First-principles data

formula & theory & remark & result \\
\hline
Cu (111) deposited on InTaO4 (010) & r2SCAN+rVV10 & this method failed a lab check: a work of adhesion's change between two substrates & work of separation W_sep 1.34 J/m2; effective work of adhesion min(W_sep, 2γ_metal) 1.34 J/m2; contact angle θ 106 ° \\
W (100) (Im-3m) covered by TaB (010) (Cmcm), fit 4 & r2SCAN+rVV10 & - & work of separation W_sep 5.75 J/m2; minimum distance across the interface d_min 2.15 Å; work function difference (TaB minus W) 0.520 eV \\
Sr2TiO4 (001) (I4/mmm) covered by CaF2 (110) (Fm-3m), fit 2 & r2SCAN+rVV10 & - & work of separation W_sep 0.624 J/m2; minimum distance across the interface d_min 2.37 Å; potential step due to the interface dipole 0.771 eV \\
AgInO2 (01-12) (R-3m) covered by YPt3 (100) (Pm-3m) & r2SCAN+rVV10 & this method failed a lab check: work of separation & work of separation W_sep 1.99 J/m2 \\
ZnS (110) (F-43m) covered by Sr3Ti2O7 (001) (I4/mmm), fit 2 & r2SCAN+rVV10 & - & work of separation W_sep 0.570 J/m2; minimum distance across the interface d_min 1.91 Å; potential step due to the interface dipole -1.94 eV \\
LiZn (100) (Fd-3m) covered by Sn (100) (I4_1/amd) & r2SCAN+rVV10 & - & work of separation W_sep 1.58 J/m2; minimum distance across the interface d_min 2.87 Å; work function difference (Sn minus LiZn) 0.666 eV \\
Cu2HgSiTe4 (001) (I-42m) covered by CaSe (100) (Fm-3m) & r2SCAN+rVV10 & - & work of separation W_sep 0.606 J/m2; minimum distance across the interface d_min 2.41 Å; potential step due to the interface dipole -0.703 eV \\
R-3m KLaS2(10-14) on Fd-3m Ge(100) & r2SCAN+rVV10 & - & work of separation W_sep 0.727 J/m2; minimum distance across the interface d_min 2.40 Å; potential step due to the interface dipole -1.54 eV \\
OsSb2 (010) (Pnnm) covered by AlInAs2 (100) (P-4m2) [zincblende (110)] & r2SCAN+rVV10 & - & work of separation W_sep 1.46 J/m2; minimum distance across the interface d_min 2.58 Å; potential step due to the interface dipole 0.132 eV \\
Fm-3m Au(110) on P21/m TiS3(001) & r2SCAN+rVV10 & this method failed a lab check: work of separation & work of separation W_sep 0.726 J/m2 \\
Cu2ZnSnS4 (001) (I-4) covered by Bi4Ge3O12 (100) (I-43d), fit 2 & r2SCAN+rVV10 & - & work of separation W_sep 1.03 J/m2; minimum distance across the interface d_min 1.93 Å; potential step due to the interface dipole 0.270 eV \\
CaF2 (111) (Fm-3m) covered by TiSe (10-10) (P6_3/mmc) & r2SCAN+rVV10 & this method failed a lab check: work of separation & work of separation W_sep 0.536 J/m2 \\
CaGeN2 (001) (I-42d) covered by Pd (100) (Fm-3m) & r2SCAN+rVV10 & this method failed a lab check: work of separation & work of separation W_sep 2.67 J/m2 \\
PdCoO2 (0001) (R-3m) covered by TiIr3 (111) (Pm-3m) & r2SCAN+rVV10 & - & work of separation W_sep 5.46 J/m2; minimum distance across the interface d_min 2.69 Å; work function difference (TiIr3 minus PdCoO2) 0.427 eV \\
ErAuSn (110) (F-43m) covered by Ag2GeS3 (100) (Cmc2_1) & r2SCAN+rVV10 & - & work of separation W_sep 1.65 J/m2; minimum distance across the interface d_min 2.55 Å; potential step due to the interface dipole 1.41 eV \\
KLuS2 (0001) (R-3m) covered by Au (111) (Fm-3m) & r2SCAN+rVV10 & this method failed a lab check: work of separation & work of separation W_sep 0.479 J/m2 \\